Calculations on Mo2InGaO6 [Pm] with rVV10 (remark: doubtful) yield a spin polarisation in the vicinity of the Fermi level of 62.41 %. Calculations on V4RhAu3 [I4/mmm] (same cell size and shape as Ta4RhAu3) with HSE yield a spin polarisation in the vicinity of the Fermi level of -23.72 % and a largest atomic spin magnetic moment of 2.383 Bohr magnetons. Calculations on VReS3Se [P3m1] (on the lattice of WReS3Se) with rVV10 yield a spin polarisation in the vicinity of the Fermi level of -20.93 % and a largest atomic spin magnetic moment of 0.622 Bohr magnetons. Calculations on Mo3Ni [Pm-3n] (same cell size and shape as Ta3Ni) with HISS yield a spin polarisation in the vicinity of the Fermi level of 6.87 % and a largest atomic spin magnetic moment of 0.974 Bohr magnetons. With LDA, we obtain for VZn3 [P63/mmc] (remark: doubtful) a spin polarisation in the vicinity of the Fermi level of 26.46 %. Calculations on Mn2FeAl [P4/mmm] with GGA-PBEsol yield a spin polarisation in the vicinity of the Fermi level of 9.42 %, a highest zone-center phonon frequency of the computed cell of 434.3 cm^-1 and a largest atomic spin magnetic moment of 1.816 Bohr magnetons. Calculations on Ti3Cu [Fm-3m] with HSE yield a spin polarisation in the vicinity of the Fermi level of -3.33 %, a G_Hill of 54.75 GPa, an E_VRH of 141.2 GPa, a c11 of 150.2 GPa, a c12 of 93.06 GPa and a c44 of 84.43 GPa. Calculations on VFeBi [P63/mmc] with r²SCAN (remark: doubtful) yield a spin polarisation in the vicinity of the Fermi level of -5.38 % and a largest atomic spin magnetic moment of 2.506 Bohr magnetons.